{"formula": "orthorhombic BaNb2O6", "sg": "Pmma, no. 51", "xc": "DFT-r2SCAN", "K [GPa]": 141}
{"formula": "Hg2Ge2As3P", "sg": "C2", "xc": "r²SCAN+rVV10", "remark": "may be too low, without LO-TO splitting", "highest lattice vibrational frequency [1/cm]": 363}
{"formula": "vacancy-ordered double perovskite Cs2PtI6", "xc": "r²SCAN+rVV10", "constant-volume specific heat (Cv, 298 K) [kJ/(kg K)]": 0.181}
{"formula": "Ba3MnS5", "sg": "I4/mcm", "xc": "r²SCAN+rVV10", "average phonon frequency of the Ba atoms [1/cm]": 83, "average phonon frequency of the Mn atoms [1/cm]": 248, "average phonon frequency of the S atoms [1/cm]": 194}
{"formula": "trigonal As2Se3", "sg": "P-3m1, no. 164", "case": "electrons", "xc": "r²SCAN with spin–orbit coupling", "remark": "The undoped crystal's own electrons and holes change the coefficient by 10 μV/K or more up to 10¹⁸ per cm³ at 600 K and up to 10¹⁹ at 900 K, and the second set's often at heavier doping and lower temperature too. Those values hang on the gap, and on giving electrons and holes the same relaxation time. r2SCAN usually makes a gap too narrow. HSE06 gives these bands a gap of 0.83 eV", "Seebeck coefficient at 900 K and a carrier concentration of 1e+18 cm⁻³ [μV K⁻¹]": -169, "Seebeck coefficient at 900 K and a carrier concentration of 1e+19 cm⁻³ [μV K⁻¹]": -357, "Seebeck coefficient at 900 K and a carrier concentration of 1e+20 cm⁻³ [μV K⁻¹]": -239, "Seebeck coefficient at 900 K and a carrier concentration of 1e+21 cm⁻³ [μV K⁻¹]": -119}
{"formula": "rhombohedral KNdTe2", "sg": "R-3m, no. 166", "xc": "r²SCAN+rVV10", "constant-volume specific heat (Cv, 298 K) [kJ/(kg K)]": 0.223}
{"formula": "orthorhombic Ba3PtS2", "sg": "Immm, no. 71", "case": "absolute temperature 300 K", "xc": "r²SCAN+rVV10", "third- to second-order force ratio F3/F2 in percent at classical thermal displacements": 20, "percent 4-phonon contribution to τ⁻¹ of heat-carrying phonons": 9, "percentage of lattice thermal conductivity from wave-like tunnelling": 2}
{"formula": "AuInS2", "sg": "P63/mmc", "case": "electrons", "xc": "r²SCAN with spin–orbit coupling", "max. power factor/τ (Seebeck magnitude ≥ 100 μV/K, T = 300 K) [×10¹⁰ W/(m K² s)]": 2.6, "max. power factor/τ (Seebeck magnitude ≥ 100 μV/K, T = 600 K) [×10¹⁰ W/(m K² s)]": 21}
{"formula": "scheelite-type CaSeO4", "case": "absolute temperature 300 K", "xc": "DFT-r2SCAN", "phonon thermal conductivity (κph) [W/(m·K)]": 4.2, "lattice thermal conductivity without isotope scattering [W/(m·K)]": 4.3, "phonon thermal conductivity κph in grains of size 100 nm [W/(m·K)]": 3.5, "thermal diffusivity α (lattice only) [mm²/s]": 1.7, "ρc_v [MJ/(m³ K)]": 2.45, "heat-capacity-weighted anharmonic linewidth-to-frequency ratio in percent": 1.7}
{"formula": "tetragonal Ta3Si", "sg": "P42/n, no. 86", "xc": "DFT-PBEsol", "phonon energy at which the cumulative resistivity at 77 K reaches 50% of its total [meV]": 13}
{"formula": "KBPO4F", "sg": "Cc", "case": "holes", "xc": "r²SCAN with spin–orbit coupling", "remark": "The holes are so heavy that they may hop rather than move in bands, which the calculation assumes", "Seebeck coefficient at 300 K and a carrier concentration of 1e+18 cm⁻³ [μV K⁻¹]": 824, "Seebeck coefficient at 300 K and a carrier concentration of 1e+19 cm⁻³ [μV K⁻¹]": 626, "Seebeck coefficient at 300 K and a carrier concentration of 1e+20 cm⁻³ [μV K⁻¹]": 427, "Seebeck coefficient at 300 K and a carrier concentration of 1e+21 cm⁻³ [μV K⁻¹]": 227}
{"formula": "orthorhombic La3CuO2S3", "sg": "Pnma, no. 62", "xc": "DFT-r2SCAN", "average phonon frequency of the La atoms [1/cm]": 126, "average phonon frequency of the Cu atoms [1/cm]": 118, "average phonon frequency of the O atoms [1/cm]": 363, "average phonon frequency of the S atoms [1/cm]": 219}